[LDA] LiAgBaSe2 (Cmme): conduction-band effective mass = 0.17 m₀
[TASK] SnGa2MgO6 (P-3m1): conduction-band effective mass = 0.45 m₀